Simulation summary

Ga1 In3 Te4 (I4̄2m, #121) was studied in DFT-r2SCAN, where its volume equals 32.2 Å³/atom.